Computed values

[TPSS] MoWTa₂O₁₁ in R3m, sheet, number of layers: 1 (remark: doubtful: it includes the strain energy of another functional's geometry): formation energy from the elements = -2.35 eV per atom
[PBEsol] AlZrSc in I4mm: formation energy from the elements = -0.31 eV per atom
[MACE-MPA-0+D3(BJ) (machine-learned potential)] InAl2GaP3Sb in Pm: formation energy from the elements = -0.28 eV per atom
[PET-OMAD-S (machine-learned potential)] Zn₃Cd₃S₂Te₃Se in Pm: formation energy from the elements = -0.49 eV per atom
[mBEEF] V3Cr4W in Im-3m (remark: doubtful: it includes the strain energy of another functional's geometry): formation energy from the elements = 0.04 eV per atom
[MS1] Zr2AuGe2 in P4/mbm (remark: doubtful: it includes the strain energy of another functional's geometry): formation energy from the elements = -0.75 eV per atom
[PBEsol] Ag3Br4Cl in Cm: formation energy from the elements = -0.40 eV per atom
[HSE06] CuRhSe₄ in P2/m (remark: doubtful: it includes the strain energy of another functional's geometry): formation energy from the elements = -0.37 eV per atom
[PBEsol] VTiPb₃SrO₈ in Amm2: formation energy from the elements = -2.12 eV per atom
[WC] K4Ag2SbBi in Amm2 (remark: doubtful: it includes the strain energy of another functional's geometry): formation energy from the elements = -0.35 eV per atom
[HSE06] Mg6IrPd2 in P-3m1 (remark: doubtful: it includes the strain energy of another functional's geometry): formation energy from the elements = -0.48 eV per atom
[r2SCAN] Ca3Pt2In3 in P-62m: formation energy from the elements = -0.76 eV per atom
[PBEsol] ordered LaLuTeSe₀.₅S₀.₅ in P2/m: formation energy from the elements = -1.61 eV per atom
[r2SCAN+D3(BJ)] In₂Lu₄C₃At₆ in C2/m: formation energy from the elements = -0.69 eV per atom
[r2SCAN+rVV10] TiCu₂Li₂S₄ in I4̄2m: formation energy from the elements = -1.20 eV per atom
[optB86b-vdW] In₂Mg₅Sr in Immm (remark: doubtful: it includes the strain energy of another functional's geometry): formation energy from the elements = -0.18 eV per atom